* zinc-blende SiGe, +1% biaxial strain in the (001) plane: PBE0 calculated direct band gap 3.180 eV
* CoPtB in Ima2: BLYP E_f -0.02 eV atom⁻¹